Computed values

- tetragonal Sc2MnFeAu8 (I4/mmm): DFT-LDA (remark: doubtful: it includes the strain energy of another functional's geometry) enthalpy of mixing ΔH_mix from the P4/mmm end members ScMnAu4 and ScFeAu4 1.959 meV/atom